{"compound": "cubic perovskite SrFeO3", "space_group": "Pm-3m", "observed": "density = 5.488 g/cm³ (perovskite, from unit-cell volume)", "method": "r²SCAN", "ρ [g/cm3]": 5.67, "ΔE vs. competing phases [meV/atom]": -17, "cohesive energy [eV/atom]": 5.28, "DOS(E_F) [per eV per atom]": 0.17}
{"compound": "strontium vanadium oxide (Sr₁₆V₁₂O₃₉)", "space_group": "P1", "method": "r2SCAN+U", "ρ [g/cm3]": 5.24, "ΔE vs. competing phases [meV/atom]": -3}
{"compound": "Th-Fe-Al compound ThFeAl", "space_group": "Imma", "method": "r²SCAN", "ρ [g/cm3]": 8.93, "ΔE vs. competing phases [meV/atom]": 61, "cohesive energy [eV/atom]": 4.93, "DOS(E_F) [per eV per atom]": 0.64}
{"compound": "magnesium vanadium oxide (MgVO₃)", "space_group": "Pnma", "method": "r2SCAN+U", "ρ [g/cm3]": 4.30, "ΔE vs. competing phases [meV/atom]": 79}